With PBE, we obtain for PdNiGeSi [P21/m, #11] a shortest Pd–neighbor distance in the first coordination shell of 2.450 Å and a longest Pd–X distance (X = first-shell neighbor) of 2.863 Å.